Computed values

Formula, Method, Remark, Result
Fm-3m NdN(100) on F-43m AlAs(100), r2SCAN+rVV10 with HSE06 band edges, 4f levels left out, valence offset (film less substrate) -0.109 eV; conduction offset (film less substrate) -1.59 eV
"Fm-3m NaCl(100) on Pnma YScO3(001), fit 2", r2SCAN+rVV10 with HSE06 band edges, -, valence offset (film less substrate) -2.07 eV; conduction offset (film less substrate) -1.69 eV
"film of Mg2Sn(111) on trigonal SiO2(10-10), lattice match 2", r2SCAN+rVV10 with HSE06 band edges, -, valence offset (film less substrate) 5.39 eV
film of MgRh2O4(110) on AlSb(110), r2SCAN+rVV10 with HSE06 band edges, -, valence offset (film less substrate) -1.55 eV; conduction offset (film less substrate) 0.00881 eV
Ia-3 AgSbF6(100) on Fm-3m SrS(100), r2SCAN+rVV10 with HSE06 band edges, -, valence offset (film less substrate) -2.43 eV; conduction offset (film less substrate) -2.51 eV
film of TiS3(10-1) on CdTe(110), r2SCAN+rVV10 with HSE06 band edges, -, valence offset (film less substrate) -0.106 eV; conduction offset (film less substrate) -0.311 eV
I-4m2 KGa3(110) on F-43m InP(111)B, r2SCAN+rVV10 with HSE06 band edges, -, valence offset (film less substrate) 0.826 eV; conduction offset (film less substrate) -0.0372 eV
film of KSmS2(10-14) on HfS3(001), r2SCAN+rVV10 with HSE06 band edges, 4f levels left out, valence offset (film less substrate) 1.06 eV; conduction offset (film less substrate) 2.21 eV
film of HfS3(001) on SnS(100), r2SCAN+rVV10 with HSE06 band edges, -, valence offset (film less substrate) -1.60 eV; conduction offset (film less substrate) -0.888 eV
film of cubic CdSe(100) on PrOI(001), r2SCAN+rVV10 with HSE06 band edges, 4f levels left out, valence offset (film less substrate) 1.26 eV; conduction offset (film less substrate) -1.67 eV
film of TlSe(110) on HfSiO4(100), r2SCAN+rVV10 with HSE06 band edges, -, valence offset (film less substrate) 4.60 eV; conduction offset (film less substrate) -2.17 eV
Pnma Sb2Se3(101) on P4/nmm BaZrN2(001), r2SCAN+rVV10 with HSE06 band edges, -, valence offset (film less substrate) -0.765 eV; conduction offset (film less substrate) -1.41 eV